* CrO<sub>2</sub>(110)/CuGaSe<sub>2</sub>(101) stack: r2SCAN+rVV10 shortest interatomic distance across the interface 1.91 angstrom, interface dipole barrier 1.13 eV
* ScPd<sub>3</sub>(100)/MgSe(100) stack: r2SCAN+rVV10 shortest interatomic distance across the interface 2.86 angstrom, interface dipole barrier 0.89 eV